Calculated properties

* HoKMo2O8 [Pbcn, #60]: r²SCAN G 18.5 GPa, Young modulus 47.5 GPa, Poisson coefficient 0.28, crystal density 4.72 g/cm³, bulk modulus −V(∂P/∂V) 32.0 GPa, AU 1.4
* Al6NbV [P4/mmm, #123]: r²SCAN G 113 GPa, Young modulus 264 GPa, Poisson coefficient 0.17, crystal density 4.20 g/cm³, bulk modulus −V(∂P/∂V) 134 GPa, AU 0.22
* NH4FeBr3 [P1]: r2SCAN+U+rVV10 G 6.7 GPa, Young modulus 18.0 GPa, Poisson coefficient 0.34, crystal density 3.52 g/cm³, bulk modulus −V(∂P/∂V) 18.2 GPa, AU 2.3
* ScGeMoO6 [P42nm]: r2SCAN+U G 114 GPa, Young modulus 293 GPa, Poisson coefficient 0.29, crystal density 5.31 g/cm³, bulk modulus −V(∂P/∂V) 232 GPa, AU 0.97
* InSn [P2_1/m, #11]: r²SCAN G 17.1 GPa, Young modulus 45.8 GPa, Poisson coefficient 0.34, crystal density 7.13 g/cm³, bulk modulus −V(∂P/∂V) 47.0 GPa, AU 3.0
* Sc6AgC3 [P21/m]: r²SCAN G 41.4 GPa, Young modulus 109 GPa, Poisson coefficient 0.32, crystal density 4.04 g/cm³, bulk modulus −V(∂P/∂V) 98.2 GPa, AU 1.1
* AuCaSi [P-6m2, #187]: r²SCAN G 32.6 GPa, Young modulus 84.4 GPa, Poisson coefficient 0.30, crystal density 6.72 g/cm³, bulk modulus −V(∂P/∂V) 55.8 GPa, AU 1.8
* MnO12P3TiZn [Cc, #9]: r2SCAN+U G 36.3 GPa, Young modulus 100 GPa, Poisson coefficient 0.38, crystal density 3.47 g/cm³, bulk modulus −V(∂P/∂V) 135 GPa, AU 2.5
* Gd3O6Y [R-3, #148]: r²SCAN G 58.9 GPa, Young modulus 155 GPa, Poisson coefficient 0.32, crystal density 7.00 g/cm³, bulk modulus −V(∂P/∂V) 142 GPa, AU 0.22
* Cl12NiSc7 [R-3, #148]: r²SCAN G 21.1 GPa, Young modulus 51.6 GPa, Poisson coefficient 0.23, crystal density 2.88 g/cm³, bulk modulus −V(∂P/∂V) 31.3 GPa, AU 0.31
* AuGeSi2Sr2 [Fmmm, #69]: r²SCAN G 49.3 GPa, Young modulus 118 GPa, Poisson coefficient 0.20, crystal density 5.77 g/cm³, bulk modulus −V(∂P/∂V) 63.1 GPa, AU 0.56
* YPd2Cu3 [P6/mmm]: r²SCAN G 53.0 GPa, Young modulus 141 GPa, Poisson coefficient 0.33, crystal density 8.65 g/cm³, bulk modulus −V(∂P/∂V) 135 GPa, AU 0.17
* CuInS2 [Pna2_1, #33]: r²SCAN G 27.1 GPa, Young modulus 72.4 GPa, Poisson coefficient 0.33, crystal density 4.74 g/cm³, bulk modulus −V(∂P/∂V) 72.7 GPa, AU 0.28 [experiment: CuInS2 (chalcopyrite, I-42d): density 4.75 g/cm³, bulk modulus 71.1 GPa]
* Ra [Im-3m]: r²SCAN G 5.1 GPa, Young modulus 12.5 GPa, Poisson coefficient 0.22, crystal density 5.17 g/cm³, bulk modulus −V(∂P/∂V) 7.5 GPa, AU 4.0 [experiment: density 5.5 g/cm³ (298 K, from structural data)]
* Al3Ni4Ta [R-3m, #166]: r²SCAN G 69.4 GPa, Young modulus 185 GPa, Poisson coefficient 0.34, crystal density 8.25 g/cm³, bulk modulus −V(∂P/∂V) 187 GPa, AU 1.5
* C24H38N4NiO4P2S4 [P-1, #2]: r2SCAN+rVV10 G 5.1 GPa, Young modulus 13.3 GPa, Poisson coefficient 0.31, crystal density 1.44 g/cm³, bulk modulus −V(∂P/∂V) 9.4 GPa, AU 8.8
* C5H8S2 [P2_1/c, #14]: r2SCAN+rVV10 G 7.7 GPa, Young modulus 19.3 GPa, Poisson coefficient 0.25, crystal density 1.52 g/cm³, bulk modulus −V(∂P/∂V) 12.6 GPa, AU 0.62
* Zr2MnFe3 [P63/mmc]: r²SCAN G 78.7 GPa, Young modulus 196 GPa, Poisson coefficient 0.25, crystal density 7.34 g/cm³, bulk modulus −V(∂P/∂V) 128 GPa, AU 0.10
* O6RhRuTa [P4_2nm, #102]: r²SCAN G 98.7 GPa, Young modulus 263 GPa, Poisson coefficient 0.33, crystal density 8.08 g/cm³, bulk modulus −V(∂P/∂V) 258 GPa, AU 2.1
* C4Mg3O12Sr [R32, #155]: r²SCAN G 42.6 GPa, Young modulus 113 GPa, Poisson coefficient 0.32, crystal density 3.18 g/cm³, bulk modulus −V(∂P/∂V) 99.2 GPa, AU 1.5
* C2Hf2InTa [P6_3/mmc, #194]: r²SCAN G 121 GPa, Young modulus 295 GPa, Poisson coefficient 0.22, crystal density 12.3 g/cm³, bulk modulus −V(∂P/∂V) 173 GPa, AU 0.05
* In5PrRh [P4/mmm, #123]: r²SCAN G 42.7 GPa, Young modulus 108 GPa, Poisson coefficient 0.26, crystal density 8.19 g/cm³, bulk modulus −V(∂P/∂V) 75.4 GPa, AU 0.05
* Cu3InSe4 [I-42m, #121]: r²SCAN G 16.5 GPa, Young modulus 45.9 GPa, Poisson coefficient 0.39, crystal density 5.80 g/cm³, bulk modulus −V(∂P/∂V) 68.8 GPa, AU 1.6
* Ga2Pd8Te [C2/m, #12]: r²SCAN G 31.8 GPa, Young modulus 88.4 GPa, Poisson coefficient 0.39, crystal density 10.7 g/cm³, bulk modulus −V(∂P/∂V) 125 GPa, AU 1.6
* Dy5P12Ru19 [P-62m, #189]: r²SCAN G 95.1 GPa, Young modulus 250 GPa, Poisson coefficient 0.31, crystal density 9.72 g/cm³, bulk modulus −V(∂P/∂V) 224 GPa, AU 0.28
* Heusler Co2MnSb [Fm-3m, #225]: r²SCAN G 89.5 GPa, Young modulus 231 GPa, Poisson coefficient 0.29, crystal density 9.18 g/cm³, bulk modulus −V(∂P/∂V) 182 GPa, AU 0.48
* Au2PtSn8 [C2/m, #12]: r²SCAN G 16.4 GPa, Young modulus 45.3 GPa, Poisson coefficient 0.38, crystal density 9.22 g/cm³, bulk modulus −V(∂P/∂V) 59.6 GPa, AU 4.9
* C2H7AgN6O [P21/c]: r2SCAN+rVV10 G 11.3 GPa, Young modulus 29.7 GPa, Poisson coefficient 0.32, crystal density 2.64 g/cm³, bulk modulus −V(∂P/∂V) 21.4 GPa, AU 12
* Al3Au2Hf3Ni [P-62m, #189]: r²SCAN G 75.0 GPa, Young modulus 194 GPa, Poisson coefficient 0.29, crystal density 11.4 g/cm³, bulk modulus −V(∂P/∂V) 155 GPa, AU 0.70
* AgPO3 [P21/c]: r²SCAN G 16.2 GPa, Young modulus 43.8 GPa, Poisson coefficient 0.35, crystal density 4.72 g/cm³, bulk modulus −V(∂P/∂V) 47.5 GPa, AU 0.59
* CaGaGeRh2 [P4/nmm, #129]: r²SCAN G 40.0 GPa, Young modulus 108 GPa, Poisson coefficient 0.36, crystal density 7.25 g/cm³, bulk modulus −V(∂P/∂V) 125 GPa, AU 0.22
* CoCu4Ge2S7 [C2, #5]: r²SCAN G 38.0 GPa, Young modulus 98.9 GPa, Poisson coefficient 0.30, crystal density 4.46 g/cm³, bulk modulus −V(∂P/∂V) 83.3 GPa, AU 0.82 [experiment: density 4.396 g/cm³ (monoclinic, from X-ray lattice parameters)]